Computed values

Compound	Space group	Functional	Result
ScPdPt2	P4/mmm	r²SCAN	mean Bader basin volume (Sc) 9.3 Å³; mean Bader basin volume (Pd) 16.0 Å³; mean Bader basin volume (Pt) 18.8 Å³
monoclinic Sr2MnSn2O8	C2/m	r²SCAN+U	mean Bader basin volume (Sr) 17.7 Å³; mean Bader basin volume (Mn) 6.7 Å³; mean Bader basin volume (Sn) 10.4 Å³; mean Bader basin volume (O) 14.9 Å³
monoclinic Cu2Au4Zn5	P2/m	r²SCAN	mean Bader basin volume (Cu) 11.5 Å³; mean Bader basin volume (Au) 20.1 Å³; mean Bader basin volume (Zn) 13.0 Å³
triclinic Tl2SrPuCl8	P-1	r²SCAN+U	mean Bader basin volume (Tl) 33.5 Å³; mean Bader basin volume (Sr) 20.1 Å³; mean Bader basin volume (Pu) 18.2 Å³; mean Bader basin volume (Cl) 35.2 Å³
ScZn2Al	Amm2	r²SCAN	mean Bader basin volume (Sc) 11.5 Å³; mean Bader basin volume (Zn) 18.5 Å³; mean Bader basin volume (Al) 17.2 Å³
orthorhombic VCo3Zn2	Cmmm	r²SCAN	mean Bader basin volume (V) 9.4 Å³; mean Bader basin volume (Co) 12.5 Å³; mean Bader basin volume (Zn) 11.5 Å³
monoclinic Sc2Pd4Au3	C2/m	r²SCAN	mean Bader basin volume (Sc) 10.0 Å³; mean Bader basin volume (Pd) 17.6 Å³; mean Bader basin volume (Au) 19.7 Å³
orthorhombic KGdBeSe3	Cmcm	r²SCAN+rVV10	mean Bader basin volume (K) 21.5 Å³; mean Bader basin volume (Gd) 16.9 Å³; mean Bader basin volume (Be) 2.7 Å³; mean Bader basin volume (Se) 38.6 Å³
CsMgAuS2	Cmme	r²SCAN+rVV10	mean Bader basin volume (Cs) 36.0 Å³; mean Bader basin volume (Mg) 6.0 Å³; mean Bader basin volume (Au) 26.4 Å³; mean Bader basin volume (S) 32.0 Å³
Ca3Ga4Si2	C2/m	r²SCAN	mean Bader basin volume (Ca) 14.7 Å³; mean Bader basin volume (Ga) 24.2 Å³; mean Bader basin volume (Si) 26.1 Å³
monoclinic TlCdMnCl5	C2/c	r²SCAN+U+rVV10	mean Bader basin volume (Tl) 31.5 Å³; mean Bader basin volume (Cd) 16.0 Å³; mean Bader basin volume (Mn) 14.2 Å³; mean Bader basin volume (Cl) 31.7 Å³
trigonal CsNaHfBr6	P-31c	r²SCAN+rVV10	mean Bader basin volume (Cs) 39.7 Å³; mean Bader basin volume (Na) 9.3 Å³; mean Bader basin volume (Hf) 12.5 Å³; mean Bader basin volume (Br) 41.5 Å³
orthorhombic Rb2LiGaBi2	Ibam	r²SCAN+rVV10	mean Bader basin volume (Rb) 32.0 Å³; mean Bader basin volume (Li) 4.5 Å³; mean Bader basin volume (Ga) 21.4 Å³; mean Bader basin volume (Bi) 56.0 Å³
monoclinic Zn3TeO6 (zinc orthotellurate)	C2/c	r²SCAN	mean Bader basin volume (Zn) 9.9 Å³; mean Bader basin volume (Te) 8.5 Å³; mean Bader basin volume (O) 12.8 Å³
triclinic C13H13F3O2	P-1	r²SCAN+rVV10	mean Bader basin volume (C) 8.7 Å³; mean Bader basin volume (H) 6.1 Å³; mean Bader basin volume (O) 16.2 Å³; mean Bader basin volume (F) 15.1 Å³
tetragonal ScPaTi2O8	I-4	r²SCAN	mean Bader basin volume (Sc) 8.4 Å³; mean Bader basin volume (Pa) 14.3 Å³; mean Bader basin volume (Ti) 7.4 Å³; mean Bader basin volume (O) 12.2 Å³
hexagonal ScPdAs	P63mc	r²SCAN	mean Bader basin volume (Sc) 11.1 Å³; mean Bader basin volume (Pd) 20.2 Å³; mean Bader basin volume (As) 21.8 Å³
BaSrPdZn	R3m	r²SCAN+rVV10	mean Bader basin volume (Ba) 41.6 Å³; mean Bader basin volume (Sr) 40.2 Å³; mean Bader basin volume (Pd) 33.4 Å³; mean Bader basin volume (Zn) 24.4 Å³
PdSn(BO3)2	P-1	r²SCAN	mean Bader basin volume (Pd) 15.4 Å³; mean Bader basin volume (Sn) 9.8 Å³; mean Bader basin volume (B) 1.5 Å³; mean Bader basin volume (O) 12.8 Å³
tetragonal La2Mn3FeGe4	P-4m2	r²SCAN	mean Bader basin volume (La) 22.2 Å³; mean Bader basin volume (Mn) 14.4 Å³; mean Bader basin volume (Fe) 15.0 Å³; mean Bader basin volume (Ge) 22.9 Å³
orthorhombic NaAg3Cl6	Cmmm	r²SCAN+rVV10	mean Bader basin volume (Na) 10.6 Å³; mean Bader basin volume (Ag) 18.9 Å³; mean Bader basin volume (Cl) 28.9 Å³
monoclinic Fe3Ir2	C2/m	r²SCAN	mean Bader basin volume (Fe) 10.1 Å³; mean Bader basin volume (Ir) 17.3 Å³
orthorhombic Ca3Mg2In9	Immm	r²SCAN	mean Bader basin volume (Ca) 16.2 Å³; mean Bader basin volume (Mg) 8.5 Å³; mean Bader basin volume (In) 33.2 Å³
rhombohedral K3Co2Br8	R-3m	r²SCAN+U+rVV10	mean Bader basin volume (K) 23.2 Å³; mean Bader basin volume (Co) 13.2 Å³; mean Bader basin volume (Br) 40.0 Å³
tetragonal BaLa2MnSe5	I4/mcm	r²SCAN+rVV10	mean Bader basin volume (Ba) 27.8 Å³; mean Bader basin volume (La) 21.3 Å³; mean Bader basin volume (Mn) 13.8 Å³; mean Bader basin volume (Se) 32.4 Å³
triclinic C17H10Br2O4S	P-1	r²SCAN+rVV10	mean Bader basin volume (C) 10.5 Å³; mean Bader basin volume (H) 6.2 Å³; mean Bader basin volume (O) 16.8 Å³; mean Bader basin volume (S) 6.9 Å³; mean Bader basin volume (Br) 34.7 Å³
Li4Sr3P4	Immm	r²SCAN	mean Bader basin volume (Li) 3.7 Å³; mean Bader basin volume (Sr) 19.1 Å³; mean Bader basin volume (P) 36.9 Å³
tetragonal Ti5NbPd4	P4/mmm	r²SCAN	mean Bader basin volume (Ti) 11.0 Å³; mean Bader basin volume (Nb) 21.0 Å³; mean Bader basin volume (Pd) 21.1 Å³
tetragonal Li2Au5Cd	I4/mmm	r²SCAN	mean Bader basin volume (Li) 3.4 Å³; mean Bader basin volume (Au) 21.9 Å³; mean Bader basin volume (Cd) 17.7 Å³
orthorhombic La2Ir3Si5	Ibam	r²SCAN	mean Bader basin volume (La) 19.4 Å³; mean Bader basin volume (Ir) 22.8 Å³; mean Bader basin volume (Si) 13.7 Å³
YNi2Al3	P6/mmm	r²SCAN	mean Bader basin volume (Y) 15.2 Å³; mean Bader basin volume (Ni) 23.2 Å³; mean Bader basin volume (Al) 10.8 Å³
tetragonal Ag3Zn4	I4/mmm	r²SCAN	mean Bader basin volume (Ag) 17.4 Å³; mean Bader basin volume (Zn) 13.9 Å³